Simulation summary

- tetragonal ZnNi3Y2Ge4 in P-4m2, In-for-Zn substitution, 1 in every 4 substituted: HSE06 DOS near E_F (about ±0.4 eV) 0.292 states/eV per atom
- orthorhombic Pd3B in Pnma, Pt-for-Pd substitution (13-fold site), 1 in every 24 substituted: HSE06 DOS near E_F (about ±0.4 eV) 0.274 states/eV per atom